DFT results

At the PBEsol level, a neutral As_Ga center (site 1 of 2) in orthorhombic InGaAs₂ (Pmm2) (24-atom simulation cell) shows a computed gap between filled and empty levels of 0.000 eV.